Calculated properties

Calculations on vacancy-mediated Li diffusion in RuTi in Pm-3m, No. 221 (Ti-site substitutional–vacancy pair, vacancy also on the Ti site) with PBEsol on r²SCAN geometries (remark: the same calculation in r2SCAN missed its lab check; may not be converged with the cell's size; an upper bound) yield an activation energy of diffusion at a fixed vacancy concentration of 3.22 eV.
Calculations on vacancy-mediated Y diffusion in V2N (divanadium nitride) in P-31m, No. 162 (V-site substitutional–vacancy pair, vacancy also on the V site) with PBEsol on r²SCAN geometries (remark: the same calculation in r2SCAN missed its lab check) yield an activation energy of diffusion at a fixed vacancy concentration of 2.22 eV.
With optB86b-vdW on r²SCAN geometries, we obtain for vacancy-mediated Be diffusion in Ti5Si3 (pentatitanium trisilicide) in P63/mcm, No. 193 (Ti-site substitutional–vacancy pair, vacancy also on the Ti site) (remark: the same calculation in r2SCAN missed its lab check; an upper bound) an activation energy of diffusion at a fixed vacancy concentration of 2.31 eV.
With PBEsol on r²SCAN geometries, we obtain for V migration by the vacancy mechanism in Mo3Al in Pm-3n (on Mo's site, paired with a vacancy of Mo) (remark: the same calculation in r2SCAN missed its lab check; an upper bound) an activation energy of diffusion at a fixed vacancy concentration of 3.29 eV.
With optB86b-vdW on r²SCAN geometries, we obtain for vacancy-mediated Cu diffusion in NbSi2 (niobium disilicide) in P6222, No. 180 (Nb-site substitutional–vacancy pair, vacancy also on the Nb site) (remark: the same calculation in r2SCAN missed its lab check; an upper bound) an activation energy of diffusion at a fixed vacancy concentration of 4.17 eV.
With PBEsol on r²SCAN geometries, we obtain for Zn migration by the vacancy mechanism in Ni2Al3 in P-3m1 (on Ni's site, paired with a vacancy of Ni) (remark: the same calculation in r2SCAN missed its lab check; an upper bound) an activation energy of diffusion at a fixed vacancy concentration of 2.73 eV.
With optB86b-vdW on r²SCAN geometries, we obtain for vacancy-mediated Zn diffusion in Al3Ru2 in I4/mmm, No. 139 (Al-site substitutional–vacancy pair, vacancy also on the Al site) (remark: the same calculation in r2SCAN missed its lab check; an upper bound) an activation energy of diffusion at a fixed vacancy concentration of 0.80 eV.
With PBEsol on r²SCAN geometries, we obtain for vacancy-mediated Pt diffusion in NbC (niobium(IV) carbide) in Fm-3m, No. 225 (Nb-site substitutional–vacancy pair, vacancy also on the Nb site) (remark: the same calculation in r2SCAN missed its lab check; the ideal crystal is unstable in this method) an activation energy of diffusion at a fixed vacancy concentration of 3.42 eV.